Simulation summary

According to GGA-PBEsol, Ag substituting for Na (site 1 of 2) in Na2Li2NpO5 (Cm) (1 in 8) has a total spin moment per cell of 4 μ_B and a max. atomic spin moment m$_{s}$ of 0.918 μ_B.
According to rVV10, substitutional Ta on the Se site in beta-gallium monoselenide (P6$_{3}$/mmc) (1 of 16 replaced) (remark: doubtful: the cell isn't fully relaxed) has a total spin moment per cell of 1 μ_B and a max. atomic spin moment m$_{s}$ of 0.538 μ_B.
At the GGA-PBEsol level, a neutral vacancy on the In sublattice in Al$_{3}$Ga$_{2}$InP$_{6}$ (P3m1) (48-atom host supercell) (remark: doubtful) shows a total spin moment per cell of 0.971 μ_B.
According to r²SCAN+D3(BJ)-ATM, substitutional Li on the Zr site in scheelite-type zirconium orthogermanate (1 of 8 replaced) has a total spin moment per cell of 3 μ_B and a max. atomic spin moment m$_{s}$ of 0.352 μ_B.
According to r²SCAN+rVV10, O substituting for F in RbScHgF6 (P312) (5.56% O) has a total spin moment per cell of 1 μ_B and a max. atomic spin moment m$_{s}$ of 0.884 μ_B.
At the r²SCAN level, substitutional Sb on the Se site in Al$_{2}$HgSeTe$_{3}$ (P1) (1 of 5 replaced) shows a total spin moment per cell of 1 μ_B and a max. atomic spin moment m$_{s}$ of 0.328 μ_B.
According to TASK, Mg substituting for V in alpha-V2O5 (Pmmn) (12.5% Mg) (remark: doubtful: the cell's symmetry or starting geometry may have kept it from a lower structure) has a total spin moment per cell of 3 μ_B and a max. atomic spin moment m$_{s}$ of 1.684 μ_B.
At the PBEsol+SOC level, a neutral vacancy on the Cr sublattice in CrRb$_{2}$H$_{5}$ (P4/mmm) (32-atom host supercell) (remark: not the ground state) shows a total spin moment per cell of 9.998 μ_B, a max. atomic spin moment m$_{s}$ of 3.359 μ_B and a maximum on-site orbital magnetic moment (absolute value) of 0.026 μ_B.
According to TASK, a neutral O vacancy (site 1 of 3) in NiSe2O5 (C2/c) (32-atom cell) has a total spin moment per cell of 0.004 μ_B and a max. atomic spin moment m$_{s}$ of 1.736 μ_B.
At the HSE06 level, a neutral vacancy on the Ni sublattice (next to 1 Al and 11 Ni) in AlNi$_{8}$ (I4/mmm) (27-atom host supercell) shows a total spin moment per cell of 16.58 μ_B and a max. atomic spin moment m$_{s}$ of 0.943 μ_B.
According to BEEF-vdW, substitutional Zn on the vanadium site in VMgO$_{3}$ (Cmcm) (x_Zn = 25%) has a total spin moment per cell of 1 μ_B and a max. atomic spin moment m$_{s}$ of 0.905 μ_B.
At the GGA-PBEsol level, substitutional As on the O site in tausonite (strontium titanium trioxide) (1 of 24 replaced) shows a total spin moment per cell of 0.978 μ_B and a max. atomic spin moment m$_{s}$ of 0.292 μ_B.
According to r²SCAN+D3(BJ), a neutral Ti-on-vanadium antisite in TaTiVO$_{6}$ (P4$_{2}$nm) (36-atom host supercell) has a total spin moment per cell of 7 μ_B and a max. atomic spin moment m$_{s}$ of 1.765 μ_B.
According to r²SCAN, substitutional Sn on the vanadium site in lanthanum orthovanadate (P2$_{1}$/c) (1 of 4 replaced) has a total spin moment per cell of 1 μ_B and a max. atomic spin moment m$_{s}$ of 0.715 μ_B.
At the GGA-PBEsol level, a neutral vacancy on the Zn sublattice in ZnBa$_{2}$S$_{3}$ (Pnma) (48-atom host supercell) (remark: doubtful: the moment doesn't fit the electron count, so bands are partly filled on this k-mesh) shows a total spin moment per cell of 1.712 μ_B and a max. atomic spin moment m$_{s}$ of 0.323 μ_B.
According to LDA+U, substitutional Ag on the Cu site in CuYF$_{6}$ (R$\bar{3}$) (1 of 4 replaced) has a total spin moment per cell of 5.98 μ_B and a max. atomic spin moment m$_{s}$ of 1.133 μ_B.